First-principles data

| Crystal | Space group | Functional | Remark | Result |
|---|---|---|---|---|
| Tb5Sb3 | P63/mcm | r²SCAN+rVV10 | 4f levels left out | N(EF) including spin-orbit coupling 0.68 per eV per atom |
| CaLa4Mg2 | R-3m | DFT-r2SCAN | - | La 5d PDOS per atom integrated over occupied states 2.5; centre of gravity of the occupied La 5d states with respect to the Fermi energy -0.90 eV; La 4f PDOS per atom integrated over occupied states 0.1; centre of gravity of the occupied La 4f states with respect to the Fermi energy -0.56 eV |
| Mg2AlCr3S8 | R-3m | DFT-r2SCAN | - | avg. Bader vol. (Mg) 6.3 Å3; avg. Bader vol. (Al) 4.7 Å3; avg. Bader vol. (Cr) 9.8 Å3; avg. Bader vol. (S) 27.1 Å3 |
| HgCd3F8 | Pm-3m | DFT-r2SCAN | - | DOS effective mass md* of the conduction band 0.40 m_0; effective DOS Nc (T = 300 K) 6.4e+18 per cm³; energy separation between the two lowest conduction bands 3.84 eV; hole mass 3.9 m_0; hole DOS mass mdh 7.8 m_0; effective density of states in the valence band at 300 K 5.5e+20 per cm³ |